Simulation summary

At the DFT-r2SCAN level, a hydroxyl's H at interstitial H (charge +1) in amorphous InGaZnO4 of low density (5.24 g/cm³) (remark: such values missed their lab check, which had only other elements; a learned potential made the glass; some sites aren't minima in HSE06; some sites include a lasting rearrangement of the glass) shows a site-averaged ²H NMR quadrupolar coupling magnitude C_Q (31 sites) of 0.264 MHz, a minimum magnitude of the ²H quadrupolar coupling constant C_Q over 31 sites of 0.183 MHz, a magnitude of the ²H NQCC C_Q, highest of 31 sites of 0.304 MHz, a standard deviation (1σ) of the magnitude of the ²H quadrupolar coupling constant C_Q over 31 sites of 0.033 MHz, a ²H C_Q magnitude (mean of the 5 sites on O bonded to 1 Ga and 1 Zn) of 0.245 MHz and a size of the quadrupole coupling C_Q of ²H (mean over the 4 sites where its O is bonded to 2 In) of 0.252 MHz.